At the HSE level, interstitial O in BN [F-43m] (remark: a lower state may be missing; this method missed its lab check on levels) shows an emission width at 300 K (electron capture at charge +1) of 0.72 eV.
At the r²SCAN+rVV10 on r²SCAN geometries level, the recoil ejection of F from the surface of Si(100)-(2×1), with one OH and one H on each dimer, and every OH on the same side of the row, then modified (OH replaced by F: 0.8 per nm²) (kick along the outward normal to the F atom, which has 1 F-Si bond to the surface and lies 0.59 Å below the highest atom, 1.18 nm² cell at 0 K) (remark: the same calculation in r2SCAN missed its lab check on differences between elements' cohesive energies) shows a frozen-atom removal energy (to take neutral F far away with every atom frozen) of 5.87 eV.
At the LAK on r²SCAN geometries level, an In atom (bonded to 6 O; 3.29 Å from the defect) at an O vacancy (charge 0; the missing O was bonded to 2 In and 1 Ga; nearest metals In at 1.7 Å, In at 1.9 Å, Ga at 2.3 Å, In at 3.3 Å and In at 3.7 Å) in amorphous In-Ga-Zn oxide (In:Ga:Zn = 3:1:2) (remark: such values missed their lab check, which had only other elements; a learned potential made the glass; it may ionize in a larger cell) shows a quadrupole coupling C_Q of ¹¹⁵In of -116 MHz.
According to PBE0-D3(BJ)/SMD//B3LYP-D4 with 12 explicit outer waters, the formation of [MoO2(PO4)(OH)(H2O)]²⁻ from [MoO4]²⁻ and H3PO4 in aqueous solution (ligand, in any protonation state: phosphate) (remark: not checked against measurements, and ωB97M-V/SMD's mean absolute error on binding constants is 1.8 log units) has a log10 of the equilibrium constant at 25 °C of -3.5.
At the a mean-field microkinetic model on rev-vdW-DF2 (worse than guessing on published processes) level, thermal ALD Ru on Ru(0001), pulse sequence RuH2(PF3)4 → HI → H2 (doses: 10 Pa for 2 s then 100 Pa for 10 s then 100 Pa for 10 s, with 5 s purges) (remark: this model missed its lab check; no growth of Ru; that may be false, as this functional puts deposition too far uphill) shows a net Ru growth per cycle (100 °C) of 0.15 atoms/nm².
At the r²SCAN+rVV10 level, the reaction Ru(EtCp)2 → C14H17Ru* + H* (by C-H scission; Ru(EtCp)2 = bis(ethylcyclopentadienyl)ruthenium) at a full inhibitor layer of butanethiol (bound by BuSH + OH* → C4H9S* + H2O; 5.7 per nm²) on wz-CoO(0001) with 5.7 bridging OH nm⁻², as a model of the native oxide on cobalt (1.40 nm² cell) (remark: not checked against measurements; from a constrained structure, not a true saddle) shows a transition-state energy (relative to the separated reactants) of 6.00 eV, an activation barrier (from the adsorbed state) of 6.52 eV and a shift of the transition-state energy by the inhibitor (inhibited less uninhibited surface, each at its best site) of 5.90 eV.
According to r²SCAN on r²SCAN+rVV10 geometries, a C atom (in C2H5; bonded to 3 H and C, and to Ti of the surface) of reacted GaEt3 (split into C4H10Ga (on Si and Ti) and C2H5 (on Si and Ti)) on TiSi2(001) (Strukturbericht C54, clean surface) (coverage 0.64 per nm²) (remark: the thin slab distorts; the surface is metastable, as it has a lower form; other products may be lower) has a Bader charge of C (ground state) of -0.09 e, a Bader charge of C (with the core hole, counting its charge) of -1.16 e and an adsorbate's gain of Bader electrons with the core hole (which overstates the charge transfer) of 0.44.
At the PBE0-D3(BJ) on r²SCAN+rVV10 geometries level, the reaction Si-O + H2 → Si-H + H-O of one molecule with one Si-O bond in amorphous organosilicate dielectric (SiCOH) averaging 0.33 methyl groups per silicon atom (simulated as Si30C10O55H30) (lowest found in a search over such bonds) (remark: the same calculation in r2SCAN+rVV10 missed its lab check on reaction energies; the glass is a bond-switching model) shows a reaction energy (from the free gas and the empty glass, negative if favourable) of 0.58 eV.